Simulation summary

| Compound | System | Method | Remark | Energy change of the surface reaction, each species adsorbed on its own [eV] |
|---|---|---|---|---|
| Mo(110): MoO2(acac)* -> MoO2* + acac* | acac: acetylacetonate | RPBE//rev-vdW-DF2 | this method puts whole depositions too far uphill | -0.63 |